First-principles data

| Crystal | Symmetry | System | Theory | Remark | Work function Φ [eV] | experimental value |
|---|---|---|---|---|---|---|
| AgAl7(11-20) surface | R-3m | d_slab = 4.3 Å | SOGGA | - | 4.2 | - |
| La4Ir2Rh(001) surface | C2/m | d_slab = 12.6 Å | vdW-DF2 | - | 2.3 | - |
| Ni2AgIn2 | - | (0001) surface slab, slab thickness of about 10 Å, indexed in the ordered cell, In atoms nearest the surface replaced with Pd | PBEsol | - | 4.3 | - |
| Ti5ZnSb2 | I4/mcm | (101) surface, 11.4 Å film | LDA | - | 3.6 | - |
| NbMoN(11-20) surface | P3m1 | d_slab = 6.2 Å | MS0 | - | 3.5 | - |
| Ti2RuAu(110) surface | P4/mmm | d_slab = 10.7 Å | BEEF-vdW | - | 4.4 | - |
| fluorite-type PtSn2(311) surface | Fm-3m | d_slab = 5.8 Å | PBEsol | doubtful | 4.5 | - |
| Zr3RhPd2Al3(10-10) surface | P-62m | d_slab = 18.5 Å | HSE06 | - | 3.7 | - |
| TiPtO4 | I41md | (100) surface, 9.7 Å film | r2SCAN+D3(BJ) | - | 6.9 | - |
| NiAs-type cobalt monoantimonide(11-20) surface | - | d_slab = 7.6 Å | r2SCAN+rVV10 | - | 4.9 | - |
| Ag3Te(0001) surface | P63/mmc | d_slab = 7.1 Å | LDA | - | 4.6 | - |
| NbMo2Se4Te2 | - | Cr incorporated on the Mo sublattice (next to 6 Se) in a sheet, 1 out of 6 | AM05 | doubtful: the cells may differ in a second way, such as a distortion that only some of them made, so their differences needn't come from the stated change | 5.2 | - |
| BaPb3(0001) surface | R-3m | d_slab = 22.9 Å | r2SCAN+rVV10 | - | 3.1 | - |
| Pd8Au(100) surface | I4/mmm | d_slab = 16.5 Å | SG4 | - | 4.7 | - |
| HfV3C4(11-20) surface | R-3m | d_slab = 7.5 Å | PBEsol | - | 4.0 | - |
| MgVN2(10-10) surface | R-3m | d_slab = 5.8 Å | HISS | doubtful: this k-mesh is coarse for a metal | 3.7 | - |
| Ni7In3(010) surface | C2/m | d_slab = 7.6 Å | r2SCAN | - | 4.5 | - |
| Sc2Co3Al(10-10) surface | P63/mmc | d_slab = 4.3 Å | PBEsol | - | 3.3 | - |
| Mg4ZnGa | - | (110) surface slab, approximately 12 Å thick, with Al on the outermost Ga sites | r2SCAN | - | 3.9 | - |
| AuAg8(110) surface | I4/mmm | d_slab = 12.2 Å | LDA | - | 4.7 | - |
| HfNbAg(100) surface | P4/nmm | d_slab = 5.1 Å | HSE06 | - | 3.6 | - |
| SrCa2Zn3 | P4/mmm | (110) surface, 5.2 Å film | HSE06 | - | 3.0 | - |
| NbAuAl(110) surface | I4mm | d_slab = 8.4 Å | r2SCAN | - | 4.3 | - |
| Pt3TeSe5 | - | Sb incorporated on the Te sublattice in a sheet, 1 out of 4 | HSE06 | doubtful | 5.9 | - |
| Pd6SnSb2 | P-62m | (10-10) surface, 12.9 Å film | WC | - | 4.6 | - |
| ScAg8Zn2 | - | (110) film, about 8 Å thick (on the ordered crystal's own axes), with Cu for the outermost Ag | PBEsol | - | 4.5 | - |
| Ti3MoCu2(110) surface | P4/mmm | d_slab = 8.9 Å | r2SCAN | - | 4.4 | - |
| TiPt2Al(110) surface | P4/mmm | d_slab = 6.0 Å | HISS+SOC | - | 4.6 | - |
| Nb5W4Mo | P4/mmm | (101) surface, 12.6 Å film | r2SCAN+SOC | - | 3.9 | - |
| Ni3In(10-10) surface | P63/mmc | d_slab = 13.7 Å | PBEsol | - | 4.5 | - |
| Au6Ag5Cu(001) surface | Immm | d_slab = 12.1 Å | HSE12s | - | 4.5 | - |
| Cu3Ge (copper germanide) | P63/mmc | (10-11) face, d_slab = 12.2 Å | PBEsol+D3(BJ) | - | 4.6 | Cu3Ge (ε1 (orthorhombic), Pmmn): work function = 4.47 eV (film, epitaxial on c-plane sapphire, twinned, average over surface, KPFM) |